Simulation summary

[PET-OMat-S (machine-learned potential)] GaAl2Bi3 (P3m1, no. 156), at the lattice parameters of GaAl2Sb3: G_VRH = 20.66 GPa, Young's modulus E in the Hill approximation = 55.63 GPa, C11 = 89.01 GPa, C12 = 50.40 GPa, C13 = 39.21 GPa, C33 = 106.6 GPa
[rev-vdW-DF2] ZrV2C (Cmcm): near-Fermi-level density of states (DOS, window half-width ≈ 0.2 eV) = 0.775 states/eV per atom